Computed values

- hydroxylated m-HfO<sub>2</sub>(-111) (2.3 terminal OH/nm², 2.3 bridging OH/nm²), reaction [C6H6N]* + Hf(NMe2)4 → NMe2* + [C6H6N]Hf(NMe2)3 (Hf(NMe2)4 = tetrakis(dimethylamido)hafnium) at a full inhibitor layer of aniline (bound by aniline + OH* → C6H6N* + H2O; 4.6 per nm²), 1.31 nm² cell, gas at 10 Pa: transition-state theory on HSE06-D3(BJ)//r2SCAN+rVV10 (remark: not checked against measurements; from a constrained structure, not a true saddle; with estimated vibrations) Arrhenius activation energy for reaction from the adsorbed state (250 °C) 7.82 eV, log10[k(250 °C)/s⁻¹] for the adsorbed precursor state reacting -68.8, log10 of the fraction of impinging molecules that react at 250 °C -82.3